Crystal	Functional	Equilibrium interface separation d_eq [Å]
BiOCl(001) with an In(101) overlayer	r2SCAN+rVV10	3.27